Mg₅ZnO₆ (No. 164) (at a pressure of 5 GPa) was studied in DFT (PBEsol), where its computed band gap equals 3.63 eV.
Ca₃YLu₂Ni₆ (No. 65) was studied in HSE12, where its computed band gap equals 0.00 eV.
Within HSE06 hybrid DFT, Rb₂AsI₅ (No. 107) is found to have a computed band gap of 2.69 eV.
TlSbF₄ (No. 5) (under biaxial strain of +2% in the (001) plane) was studied in HSE06 hybrid DFT, where its computed band gap equals 5.44 eV.
TiInSeS (No. 160) was studied in HSEsol, where its computed band gap equals 0.00 eV.
Within HSE06 hybrid DFT, KCaClBr₂ (No. 63) is found to have a computed band gap of 5.85 eV.
Au2SiS3 (Cmc21) was studied in DFT (PBEsol), where its computed band gap equals 1.10 eV.
BaSr2Sb2 (P-3m1) was studied in GW (G0W0 from r2SCAN), where its computed band gap equals 1.20 eV.
MgSrAu₂Zn₂ (No. 164) was studied in revTPSS, where its computed band gap equals 0.00 eV.
GeSi9 (Imm2) was studied in MS-B86bl, where its computed band gap equals 0.82 eV.
Within HSE12, RbOsF₆ (No. 166) (in the CsOsF₆ lattice) is found to have a computed band gap of 4.42 eV.
Within HSEsol, ScAu₄ (No. 12) is found to have a computed band gap of 0.00 eV.
Within optB88-vdW, LaRu₂SiAs (No. 107) (under biaxial strain of +0.5% in the (001) plane) is found to have a computed band gap of 0.00 eV.
Within DD-r2SCANH, NaLaSn₂O₆ (No. 146) is found to have a computed band gap of 4.97 eV.
germanium tetrafluoride (No. 217) (at a pressure of 6 GPa) was studied in r2SCAN+D3(BJ), where its computed band gap equals 6.04 eV.
BaSrCdF6 (Imm2) was studied in evGW0@r2SCAN, where its computed band gap equals 8.44 eV.
CrRh (No. 123) was studied in HSE12, where its computed band gap equals 0.00 eV.
rhodium(III) bromide (No. 12) was studied in HSE06+D3, where its computed band gap equals 2.62 eV.
hafnium titanate (No. 13) was studied in DFT (PBEsol), where its computed band gap equals 2.84 eV. In experiments on HfTiO4 (orthorhombic, Pbcn), the optical gap is 3.42 eV (film, annealed, indirect allowed transition, XPS Hf:Ti 0.38:0.62, optical absorption).
CaF2 (Fm-3m) (+1.5% uniaxial strain along [110], other dimensions held) was studied in r2SCAN meta-GGA, where its computed band gap equals 7.91 eV. In the lab, unstrained CaF2 (Fm-3m) shows a band gap of 11.8 eV (indirect).
Within HSE06 hybrid DFT, TiSi₂C₃ (No. 156) (uniaxial strain ε = -1% along [0001]) is found to have a computed band gap of 2.08 eV.
Within DFT (PBEsol), WCo₂ (No. 227) is found to have a computed band gap of 0.00 eV.
Within optB86b-vdW, Ta₂Pd (No. 139) is found to have a computed band gap of 0.00 eV.
Within vdW-DF3-opt1, Ag2ZnSnS4 (I-42m) (remark: doubtful: the gap is so narrow that the bands may be crossed or inverted) is found to have a computed band gap of 0.09 eV.
CaMg₅As₄ (No. 164) (under biaxial strain of -3% in the (101̄0) plane) was studied in HSE06 hybrid DFT, where its computed band gap equals 1.40 eV.
Within MS-PBEl, Si₂SnGe (No. 9) is found to have a computed band gap of 0.75 eV.
Within HSE06 hybrid DFT, Nb₃Ru (No. 123) is found to have a computed band gap of 0.00 eV.
NbCu₃ (No. 129) was studied in r2SCAN meta-GGA, where its computed band gap equals 0.00 eV.
Sb₂Se₂Te (No. 8) was studied in r2SCAN+D3(BJ), where its computed band gap equals 0.55 eV.
Within optB88-vdW, Ag₃Ga (No. 221) is found to have a computed band gap of 0.00 eV.
ScHfRuFe (No. 216) was studied in HSE06 hybrid DFT, where its computed band gap equals 0.00 eV.
Sc4Cu3 (R-3m) (on the lattice of Sc4Ir3) was studied in DFT (PBEsol), where its computed band gap equals 0.00 eV.